## monoclinic Ru₂Ca₄O₉ (P2₁/c), (100) slab, half a layer of Ca termination above O and CaO
DFT (r2SCAN) results
μ_loc (topmost Ru atoms): 1.35 μB

## orthorhombic CrCaSrF₇ (Pnma), (100) slab, F termination above CaF₄
r2SCAN+U results
μ_loc (topmost Cr atoms): 2.32 μB

## orthorhombic Eu₂Ge (Pnma), (101) slab, Ge termination above Eu
DFT (r2SCAN) results
μ_loc (topmost Eu atoms): 6.96 μB

## Ce3Si2S8Br (C2/c), (20-1) surface, ending in S over S, S and S
DFT (r2SCAN) results
μ_loc (topmost Ce atoms): 1.00 μB

## brannerite-type copper metavanadate (C2/m), (010) slab, half a layer of CuV₂O₆ termination above CuV₂O₆
DFT (r2SCAN) results
μ_loc (topmost Cu atoms): 0.63 μB

## tetragonal NiAg₂Ba₂O₂Se₂ (I4/mmm), (105) slab, half a layer of O termination above Ag
DFT (r2SCAN) results
μ_loc (topmost Ni atoms): 1.36 μB

## orthorhombic NiCeGe₂ (Cmcm), (010) slab, Ge termination above Ce
DFT (r2SCAN) results
μ_loc (topmost Ce atoms): 0.89 μB

## cubic AuNi₄Tm (F-43m), (100) slab, half a layer of Au termination above 2 Ni
DFT (r2SCAN) results
remark: 4f moments left out
μ_loc (topmost Ni atoms): 0.53 μB

## tetragonal Ti₃As (P4₂/n), (100) slab, Ti termination above As and Ti
DFT (r2SCAN) results
μ_loc (topmost Ti atoms): 1.22 μB

## tetragonal TiYGe (I4/mmm), (001) slab, Y termination above Ge
DFT (r2SCAN) results
μ_loc (topmost Ti atoms): 0.96 μB

## stannite-type SnFeAg₂S₄, (001) slab, half a layer of Ag termination above 2 S, pattern: 1 of 2 that end so
DFT (r2SCAN) results
μ_loc (topmost Fe atoms): 3.30 μB

## farringtonite-type MgCo₂P₂O₈, (011) slab, O termination above Co, O, P and O
r2SCAN+U results
μ_loc (topmost Co atoms): 2.47 μB

## tetragonal Bi₂Mn₂Ba (I4/mmm), (001) slab, half a layer of Ba termination above Bi
r2SCAN+rVV10 results
μ_loc (topmost Mn atoms): 4.24 μB

## Ba2Ni2ClF7 (P21/m), (100) surface, ending in 2 F over 2 F and Ba
r2SCAN+U results
μ_loc (topmost Ni atoms): 1.71 μB

## monoclinic Cr₂NiSe₄ (C2/m), (100) slab, half a layer of Ni termination above Se
DFT (r2SCAN) results
μ_loc (topmost Ni atoms): 0.93 μB
μ_loc (topmost Cr atoms): 2.80 μB

## tetragonal PtCo₄ (I4/m), (110) slab, Co termination above Co and Pt
DFT (r2SCAN) results
μ_loc (topmost Co atoms): 2.17 μB
μ_loc (topmost Pt atoms): 0.40 μB